Simulation summary

compound & symmetry & case & theory & remark & electron work function [eV] \\
\hline
BiNbZr$_3$ & - & (001)-oriented film, thickness ≈ 11 Å, indices referred to the ordered cell & HSE06 & - & 4.18 \\
RuIr2Co & - & (100) film, about 8 Å thick ({110} on the underlying tetragonal axes), with Ni for the outermost Ru & r²SCAN & doubtful & 4.98 \\
BaNiGa2 & R-3m & (10-10) surface, 7.2 Å film & r²SCAN & - & 3.24 \\
AlAuTa$_2$ & I4/mmm & (100)-oriented surface, 3.9-Å-thick slab & PBEsol & - & 4.23 \\
ordered SrMg$_{0.5}$Zn$_{0.5}$ & - & (110)-oriented film, ~8 Å thick, outermost Mg replaced by Tl & r²SCAN & - & 2.99 \\
CaAg2Ga & R-3m & (10-10) surface, 7.8 Å film & PBEsol & - & 3.66 \\
Ba2Zn & - & (110) film, about 12 Å thick, with Ca for the outermost Ba & r²SCAN & - & 2.95 \\
CoNbTi$_2$ & - & (110)-oriented film, film thickness ~8 Å, plane indexed on the ordered lattice, Ir replacing the outermost Co atoms & BEEF-vdW & - & 4.39 \\
Ti4Nb3 & I4/mmm & (110) surface, 11.5 Å film & r²SCAN & - & 4.52 \\
Co$_2$VMg & P4/mmm & (110)-oriented surface, 4.0-Å-thick slab & r²SCAN & doubtful & 4.02 \\
SnAlS$_2$ & I4/mcm & (100)-oriented surface, 15.6-Å-thick slab & r2SCAN+SOC & doubtful & 4.46 \\
Zn$_4$CuAu$_2$ & R$\bar{3}$m & (0001)-oriented surface, 6.8-Å-thick slab & PBEsol & - & 4.14 \\
Zn$_3$Cu$_2$Au$_4$ & C2/m & (001)-oriented surface, 17.7-Å-thick slab & r²SCAN & - & 4.53 \\
Ni$_4$S & - & (001)-oriented film, ~10 Å thick, outermost Ni replaced by Pd & rMS-RPBEl & - & 4.26 \\
BiSn$_2$Au$_6$ & C2/c & (001)-oriented surface, 14.0-Å-thick slab & r2SCAN+D3(BJ) & - & 4.30 \\
Al$_5$Ir$_4$Ti & P4/mmm & (110)-oriented surface, 8.3-Å-thick slab & rev-vdW-DF2 & - & 5.12 \\